Q: What does r²SCAN+D3(BJ) give for rhombohedral ScSbSeTe2 in R3m?
A: The bulk elastic modulus is 36 GPa.

Q: What does DFT (PBEsol) give for CaGa2Bi2 in P63/mmc?
A: The bulk elastic modulus is 41 GPa.

Task: estimate the PET-OMat-S (machine-learned potential) result for Sc2Rh4ZnGe in R-3m.
Answer: bulk elastic modulus 159 GPa

Q: What does PET-OMat-S (machine-learned potential) give for tetragonal Mo2Cr5 in I4/mmm?
A: The bulk elastic modulus is 204 GPa.

Q: What does N12 give for monoclinic KRbTe5 in Cm?
A: The bulk elastic modulus is 14 GPa.

Q: What does hybrid DFT (HSE06) give for Eu in P63/mmc?
A: The bulk elastic modulus is 11 GPa.
When Eu (bcc, Im-3m) is measured, the bulk modulus is 8.3 GPa (300 K).

Task: estimate the PET-MAD-S 1.6 (machine-learned potential) result for tetragonal IrTaGe in P-42m.
Answer: bulk elastic modulus 175 GPa

Task: estimate the DFT (LDA) result for simple cubic barium bismuth oxide (pressure: 2 GPa).
Answer: bulk elastic modulus 134 GPa
In experiments on BaBiO3 (C2/m), the bulk modulus is 157 GPa (high-pressure X-ray diffraction).

Q: What does SevenNet-l3i5 (machine-learned potential) give for rhombohedral PtNb7 in R-3m?
A: The bulk elastic modulus is 186 GPa.

Q: What does r²SCAN+D3(BJ) give for rhombohedral Sr2TeCl2 in R-3m (at the lattice parameters of Sr2TeBr2)?
A: The bulk elastic modulus is 6 GPa.

Q: What does DFT (PBEsol) give for tetragonal Ga2CuPS2 in I-4m2?
A: The bulk elastic modulus is 86 GPa.

Task: estimate the PET-OMat-S (machine-learned potential) result for trigonal Co2MgCaSi2 in P-3m1.
Answer: bulk elastic modulus 84 GPa

Q: What does DFT (r2SCAN) give for monoclinic Cr2MoNbC2 in Pm?
A: The bulk elastic modulus is 276 GPa.

Q: What does SevenNet-0 (machine-learned potential) give for Eu2Zn7Al in P-4m2?
A: The bulk elastic modulus is 52 GPa.

Q: What does DFT (r2SCAN) give for orthorhombic InPd4Cu in Cmmm?
A: The bulk elastic modulus is 162 GPa.

Task: estimate the DFT (r2SCAN) result for tetragonal Hg2Mg3S5 in I-4m2 (at the lattice parameters of Mg3Hg2Se5).
Answer: bulk elastic modulus 31 GPa

Task: estimate the MACE-MPA-0 (machine-learned potential) result for triclinic InCuMg2Se4 in P1 (ordered P1 structure with 54% unlike-atom pairs).
Answer: bulk elastic modulus 44 GPa

Q: What does DFT (PBEsol) give for tetragonal Zn2LaSbAs in P4/nmm?
A: The bulk elastic modulus is 70 GPa.

Task: estimate the DFT (PBEsol) result for tetragonal LuSF in P4/nmm.
Answer: bulk elastic modulus 121 GPa

Q: What does DFT (PBEsol) give for tetragonal ZnPt5Co4 in P4/mmm?
A: The bulk elastic modulus is 241 GPa.

Task: estimate the DFT (PBEsol) result for monoclinic La4SbP2S in P2/m.
Answer: bulk elastic modulus 74 GPa

Q: What does DFT (PBEsol) give for Ca2Ir4ZnSi3 in P-4m2 (on the lattice of Ca2Ir4ZnGe3)?
A: The bulk elastic modulus is 124 GPa.

Q: What does SevenNet-l3i5 (machine-learned potential) give for tetragonal Pt3RuY2Si4 in P-4m2?
A: The bulk elastic modulus is 159 GPa.

Task: estimate the PET-MAD-S 1.6 (machine-learned potential) result for tetragonal GaAlPt2Ca in P4/nmm.
Answer: bulk elastic modulus 100 GPa